Calculated properties

Formula; Symmetry; Case; Functional; Remark; Result; experimental value
K₂CuVTe₄ (001); Fddd; -; r2SCAN+rVV10; -; ionization energy 4.24 eV; -
La4Ir3; I-43d; -; r2SCAN+rVV10; -; compression modulus 77 GPa; -
MgAl3SnN5; C2221; -; a search for hops corrected in HSE06 (with a learned potential, which alone relaxed some or all structures); -; HSE06 diffusion barrier for interstitial copper along the most favourable path 1.59 eV; -
Zn₄BeS₅; I4̄m2; -; hybrid DFT (HSE06); -; calculated smallest direct gap 3.76 eV; -
YRhTe; F-43m; -; r2SCAN+rVV10; -; "shear modulus G 50 GPa; Young's modulus E 131 GPa"; -
NaLa₄Co₂Zn₂B₂; I4/mmm; -; r2SCAN+rVV10; -; compression modulus 39 GPa; -
NiPt₃; R3̄m; -; DFT (r2SCAN); -; "mass density 18.56 g/cc; energy relative to competing phases 27 meV/atom; cohesive energy 5.50 eV/atom; DOS(EF) 0.91 per eV per atom"; -
KSr₂NClF; P3m1; -; HSEsol; -; calculated bandgap energy 2.57 eV; -
Ti₂₈N₃₃; Fmmm; -; DFT (r2SCAN); -; magnetic moment 0.00 μB/atom; -
Cd₃(SH)S₂Cl; Pmn2₁; -; r2SCAN+rVV10; -; enthalpy of formation -0.72 eV/atom; -
Y3Hf4N8; R-3m; -; DFT (r2SCAN); -; enthalpy of formation -1.88 eV/atom; -
Ag4SnGe3P4H12I8Br4; P1; carriers: holes; hybrid DFT (HSE06); -; "hole mass mh along the lowest-mass direction with the HSE06 hybrid functional 0.29 mₑ; HSE06-calculated hole mass mh along the highest-mass direction 5.55 mₑ; assured hole density-of-states effective mass (HSE06) 0.69 mₑ; Nv*K* for holes (HSE06) 1.6; assured hole complexity factor calculated with the HSE06 hybrid functional 1.6; minimum vertical separation between the two highest valence bands near the VBM (HSE06) 0.11 eV"; -
copper metavanadate; P2₁/c; ion: O, by: vacancy, directions: 1; r2SCAN (on a learned potential's structures, which DFT didn't relax again where its forces were small, with any size correction from that potential's own relaxations); -; O vacancy migration barrier along the lowest-energy path 0.15 eV; -
Be₂PoTe; P4̄m2; interstitial H; r2SCAN, against HSE06's band edges; -; "donor ionization energy 1.48 eV; acceptor level position above Ev 0.61 eV; deepest defect level measured from the nearest band edge 0.61 eV; H⁺ interstitial formation energy at the valence band edge 1.53 eV"; -
iron orthoniobate; C2/m; -; r2SCAN+U; -; "mass density 4.60 g/cc; energy relative to competing phases -17 meV/atom"; -
MgPdBr₆; P3̄1c; -; DFT (r2SCAN); -; "shear modulus G 8 GPa; Young's modulus E 21 GPa"; -
KGdCuWO₆; P2₁; -; hybrid DFT (HSE06); -; average volume per atom 13.3 Å³ per atom; -
SiPN3; Cc; -; DFT (r2SCAN); -; "mass density 2.99 g/cc; energy relative to competing phases 8 meV/atom; cohesive energy 5.30 eV/atom"; -
Gd₂IrTe; Pnma; -; r2SCAN+rVV10; -; enthalpy of formation -1.20 eV/atom; -
nickel monosulfide (100); P4₂/m; spin-unpolarized; DFT (r2SCAN); -; E_vac − EF 5.39 eV; -
calcium nitride; P1̄; -; hybrid DFT (HSE06); -; calculated smallest direct gap 1.19 eV; Ca3N2 (α, anti-bixbyite, Ia-3): band gap 1.55 eV
LaBiSe (101); P4/nmm; -; r2SCAN+rVV10; -; E_surf 0.72 J/m²; -
Ga₄As₂O₉; P2/m; -; HSEsol; -; magnetic moment 0.00 μB/atom; -
TlV₅S₁₀; Cm; -; DFT (r2SCAN); the magnetic order is undecided; magnetic moment 0.38 μB/atom; -
AlSi₂AsTe₆; R3; -; DFT (r2SCAN); -; calculated smallest direct gap 1.51 eV; -
Tl₂VO₄(AsO₄); I4̄m2; -; r2SCAN+rVV10; -; "mass density 7.13 g/cc; energy relative to competing phases 66 meV/atom; cohesive energy 4.42 eV/atom"; -
CuCdZnTe3; Cm; (10-1) surface; r2SCAN+rVV10; -; E_surf 0.50 J/m²; -
Na₃TeF (110); Pm3̄m; -; DD-RSH-CAM, with the vacuum from r2SCAN; -; "DD-RSH-CAM ionization potential 3.98 eV; DD-RSH-CAM electron affinity -0.34 eV"; -
Ta₃Nb₅GaGe₇As₈; Pm; -; DFT (r2SCAN); -; average volume per atom 16.9 Å³ per atom; -
CsCl-type CoSi; Pm-3m; -; DFT (r2SCAN); -; "maximum magnetic moment on an individual atom 0.97 μB; μ_0M_s 0.51 T; abs((N_↑ − N_↓)/(N_↑ + N_↓)) at EF 41 %; energy advantage of parallel spin alignment over the best alternative arrangement 61.2 meV per magnetic atom"; -
ZrAl; R3̄m; -; DFT (r2SCAN); -; average volume per atom 19.1 Å³ per atom; -
NiGa₃₂As₃₂; R3m; -; DFT (r2SCAN); -; magnetic moment 0.00 μB/atom; -